Relaxed structures from a DFT study of AlClI adsorbed on Al-terminated NiAl(100)

They can include metastable forms and reference structures, such as a clean host or a free molecule. Learned potentials proposed many of the starting structures, and made any amorphous part.

A slab (Al49ClINi36), relaxed in rev-vdW-DF2 with the first 48 atoms held:
87
Lattice="10.3862 0 0 -3.9947 9.5872 0 0 0 25" pbc="T T F"
Al 1.997 0.4 6
Al 5.992 1.198 6
Al -0.399 1.997 6
Al 3.595 2.796 6
Al 7.59 3.595 6
Al 1.198 4.394 6
Al 5.193 5.193 6
Al -1.198 5.992 6
Al 2.796 6.791 6
Al 6.791 7.59 6
Al 0.399 8.389 6
Al 4.394 9.188 6
Ni 0 0 7.44
Ni 3.995 0.799 7.44
Ni 7.989 1.598 7.44
Ni 1.598 2.397 7.44
Ni 5.593 3.196 7.44
Ni -0.799 3.995 7.44
Ni 3.196 4.794 7.44
Ni 7.19 5.593 7.44
Ni 0.799 6.392 7.44
Ni 4.794 7.19 7.44
Ni -1.598 7.989 7.44
Ni 2.397 8.788 7.44
Al 1.997 0.4 8.881
Al 5.992 1.198 8.881
Al -0.399 1.997 8.881
Al 3.595 2.796 8.881
Al 7.59 3.595 8.881
Al 1.198 4.394 8.881
Al 5.193 5.193 8.881
Al -1.198 5.992 8.881
Al 2.796 6.791 8.881
Al 6.791 7.59 8.881
Al 0.399 8.389 8.881
Al 4.394 9.188 8.881
Ni 0 0 10.321
Ni 3.995 0.799 10.321
Ni 7.989 1.598 10.321
Ni 1.598 2.397 10.321
Ni 5.593 3.196 10.321
Ni -0.799 3.995 10.321
Ni 3.196 4.794 10.321
Ni 7.19 5.593 10.321
Ni 0.799 6.392 10.321
Ni 4.794 7.19 10.321
Ni -1.598 7.989 10.321
Ni 2.397 8.788 10.321
Al 1.987 0.394 11.758
Al 6.023 1.205 11.76
Al -0.401 1.969 11.776
Al 3.596 2.808 11.758
Al 7.603 3.573 11.764
Al 1.224 4.406 11.776
Al 5.148 5.195 11.765
Al -1.173 5.989 11.764
Al 2.774 6.783 11.794
Al 6.771 7.631 11.765
Al 0.405 8.358 11.76
Al 4.393 9.212 11.794
Ni 7.165 5.609 13.001
Ni 4.029 0.776 13.146
Ni 1.606 2.391 13.206
Ni 5.601 3.212 13.184
Ni -0.765 3.972 13.189
Ni 4.784 7.197 13.207
Ni -1.61 7.975 13.185
Ni 2.362 8.811 13.227
Ni 8.017 1.664 13.373
Ni 3.226 4.798 13.38
Ni 0.749 6.341 13.374
Ni 6.399 9.558 13.38
Al 2.067 0.385 14.577
Al 5.976 1.23 14.596
Al -0.359 2.01 14.647
Al 3.635 2.737 14.577
Al 1.203 4.353 14.647
Al 2.798 6.835 14.62
Al 0.363 8.393 14.596
Al 4.354 9.169 14.62
Al 7.567 3.696 14.662
Al 5.262 5.208 14.697
Al -1.301 5.974 14.661
Al 6.803 7.521 14.698
Al 7.191 5.591 16.502
I 0.433 3.176 17.037
Cl 7.228 5.564 18.636

A slab (Al49ClINi36), relaxed in rev-vdW-DF2 with the first 48 atoms held:
87
Lattice="10.3862 0 0 -3.9947 9.5872 0 0 0 25" pbc="T T F"
Al 1.997 0.4 6
Al 5.992 1.198 6
Al -0.399 1.997 6
Al 3.595 2.796 6
Al 7.59 3.595 6
Al 1.198 4.394 6
Al 5.193 5.193 6
Al -1.198 5.992 6
Al 2.796 6.791 6
Al 6.791 7.59 6
Al 0.399 8.389 6
Al 4.394 9.188 6
Ni 0 0 7.44
Ni 3.995 0.799 7.44
Ni 7.989 1.598 7.44
Ni 1.598 2.397 7.44
Ni 5.593 3.196 7.44
Ni -0.799 3.995 7.44
Ni 3.196 4.794 7.44
Ni 7.19 5.593 7.44
Ni 0.799 6.392 7.44
Ni 4.794 7.19 7.44
Ni -1.598 7.989 7.44
Ni 2.397 8.788 7.44
Al 1.997 0.4 8.881
Al 5.992 1.198 8.881
Al -0.399 1.997 8.881
Al 3.595 2.796 8.881
Al 7.59 3.595 8.881
Al 1.198 4.394 8.881
Al 5.193 5.193 8.881
Al -1.198 5.992 8.881
Al 2.796 6.791 8.881
Al 6.791 7.59 8.881
Al 0.399 8.389 8.881
Al 4.394 9.188 8.881
Ni 0 0 10.321
Ni 3.995 0.799 10.321
Ni 7.989 1.598 10.321
Ni 1.598 2.397 10.321
Ni 5.593 3.196 10.321
Ni -0.799 3.995 10.321
Ni 3.196 4.794 10.321
Ni 7.19 5.593 10.321
Ni 0.799 6.392 10.321
Ni 4.794 7.19 10.321
Ni -1.598 7.989 10.321
Ni 2.397 8.788 10.321
Al 2.006 0.399 11.79
Al 5.983 1.214 11.77
Al -0.393 1.99 11.756
Al 3.563 2.801 11.777
Al 7.577 3.597 11.759
Al 1.187 4.394 11.767
Al 5.193 5.187 11.77
Al -1.2 5.986 11.774
Al 2.8 6.796 11.752
Al 6.817 7.588 11.78
Al 0.398 8.402 11.761
Al 4.42 9.173 11.764
Ni 2.423 8.828 13.148
Ni 8.001 1.561 13.181
Ni 5.535 3.181 13.238
Ni 3.162 4.836 13.229
Ni 0.81 6.418 13.21
Ni 4.816 7.174 13.221
Ni 0.001 0.006 13.288
Ni 4.029 0.827 13.276
Ni 1.532 2.404 13.296
Ni -0.827 3.951 13.256
Ni 7.192 5.571 13.281
Ni -1.527 7.973 13.279
Al 2.025 0.388 14.61
Al 3.539 2.829 14.618
Al 7.537 3.539 14.569
Al 1.179 4.437 14.6
Al 5.164 5.191 14.611
Al -1.17 5.96 14.612
Al 2.795 6.844 14.6
Al 6.824 7.586 14.605
Al 0.485 8.414 14.62
Al 6.008 1.221 14.737
Al -0.443 1.974 14.652
Al 4.399 9.114 14.678
Al 7.393 0.516 16.846
I -0.77 2.213 17.331
Cl 2.803 9.462 18.787

A slab (Al49ClINi36), relaxed in rev-vdW-DF2 with the first 48 atoms held:
87
Lattice="10.3862 0 0 -3.9947 9.5872 0 0 0 25" pbc="T T F"
Al 1.997 0.4 6
Al 5.992 1.198 6
Al -0.399 1.997 6
Al 3.595 2.796 6
Al 7.59 3.595 6
Al 1.198 4.394 6
Al 5.193 5.193 6
Al -1.198 5.992 6
Al 2.796 6.791 6
Al 6.791 7.59 6
Al 0.399 8.389 6
Al 4.394 9.188 6
Ni 0 0 7.44
Ni 3.995 0.799 7.44
Ni 7.989 1.598 7.44
Ni 1.598 2.397 7.44
Ni 5.593 3.196 7.44
Ni -0.799 3.995 7.44
Ni 3.196 4.794 7.44
Ni 7.19 5.593 7.44
Ni 0.799 6.392 7.44
Ni 4.794 7.19 7.44
Ni -1.598 7.989 7.44
Ni 2.397 8.788 7.44
Al 1.997 0.4 8.881
Al 5.992 1.198 8.881
Al -0.399 1.997 8.881
Al 3.595 2.796 8.881
Al 7.59 3.595 8.881
Al 1.198 4.394 8.881
Al 5.193 5.193 8.881
Al -1.198 5.992 8.881
Al 2.796 6.791 8.881
Al 6.791 7.59 8.881
Al 0.399 8.389 8.881
Al 4.394 9.188 8.881
Ni 0 0 10.321
Ni 3.995 0.799 10.321
Ni 7.989 1.598 10.321
Ni 1.598 2.397 10.321
Ni 5.593 3.196 10.321
Ni -0.799 3.995 10.321
Ni 3.196 4.794 10.321
Ni 7.19 5.593 10.321
Ni 0.799 6.392 10.321
Ni 4.794 7.19 10.321
Ni -1.598 7.989 10.321
Ni 2.397 8.788 10.321
Al 1.989 0.401 11.79
Al 5.966 1.214 11.765
Al -0.398 1.984 11.762
Al 3.57 2.798 11.781
Al 7.586 3.59 11.752
Al 1.2 4.401 11.774
Al 5.193 5.198 11.769
Al -1.187 5.992 11.766
Al 2.81 6.789 11.759
Al 6.823 7.586 11.776
Al 0.392 8.396 11.755
Al 4.403 9.172 11.769
Ni 7.963 1.557 13.15
Ni 5.571 3.212 13.223
Ni -0.81 3.969 13.21
Ni 7.225 5.55 13.227
Ni 4.851 7.204 13.236
Ni 2.385 8.825 13.18
Ni 3.994 0.794 13.287
Ni 1.527 2.413 13.278
Ni 3.195 4.816 13.284
Ni 0.826 6.435 13.255
Ni -1.533 7.982 13.295
Ni 6.357 9.559 13.278
Al 1.971 0.411 14.61
Al -0.485 1.972 14.62
Al 3.562 2.8 14.605
Al 7.591 3.543 14.6
Al 1.17 4.427 14.611
Al 5.224 5.196 14.612
Al -1.179 5.949 14.599
Al 2.849 6.848 14.57
Al 6.846 7.556 14.618
Al 5.987 1.271 14.68
Al 0.442 8.412 14.65
Al 4.377 9.164 14.736
Al 6.982 0.269 16.846
I 0.763 8.166 17.329
Cl 7.582 0.893 18.792

A slab (Al49ClINi36), relaxed in rev-vdW-DF2 with the first 48 atoms held:
87
Lattice="10.3862 0 0 -3.9947 9.5872 0 0 0 25" pbc="T T F"
Al 1.997 0.4 6
Al 5.992 1.198 6
Al -0.399 1.997 6
Al 3.595 2.796 6
Al 7.59 3.595 6
Al 1.198 4.394 6
Al 5.193 5.193 6
Al -1.198 5.992 6
Al 2.796 6.791 6
Al 6.791 7.59 6
Al 0.399 8.389 6
Al 4.394 9.188 6
Ni 0 0 7.44
Ni 3.995 0.799 7.44
Ni 7.989 1.598 7.44
Ni 1.598 2.397 7.44
Ni 5.593 3.196 7.44
Ni -0.799 3.995 7.44
Ni 3.196 4.794 7.44
Ni 7.19 5.593 7.44
Ni 0.799 6.392 7.44
Ni 4.794 7.19 7.44
Ni -1.598 7.989 7.44
Ni 2.397 8.788 7.44
Al 1.997 0.4 8.881
Al 5.992 1.198 8.881
Al -0.399 1.997 8.881
Al 3.595 2.796 8.881
Al 7.59 3.595 8.881
Al 1.198 4.394 8.881
Al 5.193 5.193 8.881
Al -1.198 5.992 8.881
Al 2.796 6.791 8.881
Al 6.791 7.59 8.881
Al 0.399 8.389 8.881
Al 4.394 9.188 8.881
Ni 0 0 10.321
Ni 3.995 0.799 10.321
Ni 7.989 1.598 10.321
Ni 1.598 2.397 10.321
Ni 5.593 3.196 10.321
Ni -0.799 3.995 10.321
Ni 3.196 4.794 10.321
Ni 7.19 5.593 10.321
Ni 0.799 6.392 10.321
Ni 4.794 7.19 10.321
Ni -1.598 7.989 10.321
Ni 2.397 8.788 10.321
Al 5.968 1.203 11.739
Al 2.006 0.394 11.774
Al -0.391 1.989 11.753
Al 3.587 2.813 11.778
Al 7.571 3.616 11.771
Al 1.197 4.388 11.765
Al 5.189 5.211 11.798
Al -1.204 5.982 11.759
Al 2.813 6.805 11.777
Al 6.797 7.566 11.782
Al 0.411 8.392 11.755
Al 4.406 9.165 11.779
Ni 7.958 1.594 13.097
Ni -0.829 3.963 13.186
Ni 0.808 6.389 13.205
Ni -1.553 7.948 13.207
Ni -3.992 9.584 13.216
Ni 4.01 0.814 13.255
Ni 1.579 2.384 13.275
Ni 5.603 3.194 13.264
Ni 3.144 4.843 13.265
Ni 7.205 5.553 13.334
Ni 4.823 7.232 13.347
Ni 2.419 8.833 13.255
Al 2.015 0.366 14.611
Al 5.997 1.214 14.609
Al -0.425 1.984 14.605
Al 3.577 2.825 14.597
Al 1.147 4.396 14.607
Al 5.172 5.174 14.623
Al -1.161 5.964 14.61
Al 2.783 6.845 14.618
Al 6.854 7.609 14.619
Al 0.413 8.378 14.581
Al 7.638 3.544 14.742
Al 4.432 9.267 14.739
Al 8.323 1.715 16.687
I 5.689 1.106 17.303
Cl 9.214 1.89 18.624

A slab (Al49ClINi36), relaxed in rev-vdW-DF2 with the first 48 atoms held:
87
Lattice="10.3862 0 0 -3.9947 9.5872 0 0 0 25" pbc="T T F"
Al 1.997 0.4 6
Al 5.992 1.198 6
Al -0.399 1.997 6
Al 3.595 2.796 6
Al 7.59 3.595 6
Al 1.198 4.394 6
Al 5.193 5.193 6
Al -1.198 5.992 6
Al 2.796 6.791 6
Al 6.791 7.59 6
Al 0.399 8.389 6
Al 4.394 9.188 6
Ni 0 0 7.44
Ni 3.995 0.799 7.44
Ni 7.989 1.598 7.44
Ni 1.598 2.397 7.44
Ni 5.593 3.196 7.44
Ni -0.799 3.995 7.44
Ni 3.196 4.794 7.44
Ni 7.19 5.593 7.44
Ni 0.799 6.392 7.44
Ni 4.794 7.19 7.44
Ni -1.598 7.989 7.44
Ni 2.397 8.788 7.44
Al 1.997 0.4 8.881
Al 5.992 1.198 8.881
Al -0.399 1.997 8.881
Al 3.595 2.796 8.881
Al 7.59 3.595 8.881
Al 1.198 4.394 8.881
Al 5.193 5.193 8.881
Al -1.198 5.992 8.881
Al 2.796 6.791 8.881
Al 6.791 7.59 8.881
Al 0.399 8.389 8.881
Al 4.394 9.188 8.881
Ni 0 0 10.321
Ni 3.995 0.799 10.321
Ni 7.989 1.598 10.321
Ni 1.598 2.397 10.321
Ni 5.593 3.196 10.321
Ni -0.799 3.995 10.321
Ni 3.196 4.794 10.321
Ni 7.19 5.593 10.321
Ni 0.799 6.392 10.321
Ni 4.794 7.19 10.321
Ni -1.598 7.989 10.321
Ni 2.397 8.788 10.321
Al 1.993 0.384 11.788
Al 5.987 1.202 11.754
Al -0.401 1.998 11.771
Al 3.604 2.79 11.771
Al 7.581 3.601 11.763
Al 1.22 4.402 11.775
Al 5.207 5.19 11.782
Al -1.207 6.021 11.762
Al 2.789 6.776 11.759
Al 6.791 7.6 11.792
Al 0.381 8.379 11.768
Al 4.404 9.181 11.751
Ni 4.021 0.778 13.229
Ni 7.988 1.576 13.173
Ni 1.567 2.404 13.201
Ni -0.779 4.043 13.154
Ni 4.753 7.202 13.215
Ni 2.392 8.774 13.176
Ni 10.355 0.044 13.305
Ni 5.602 3.179 13.288
Ni 3.233 4.781 13.262
Ni 7.231 5.585 13.299
Ni 0.783 6.376 13.274
Ni -1.613 7.982 13.354
Al 1.995 0.442 14.627
Al 6.019 1.168 14.607
Al 3.584 2.76 14.602
Al 7.643 3.533 14.589
Al 5.217 5.207 14.621
Al 2.785 6.796 14.6
Al 6.731 7.601 14.614
Al 0.433 8.396 14.606
Al 4.351 9.191 14.605
Al -0.449 2.048 14.702
Al 1.274 4.382 14.687
Al -1.178 5.975 14.66
Al -0.044 3.648 16.781
Cl -1.302 5.686 16.96
I 0.351 2.95 19.165
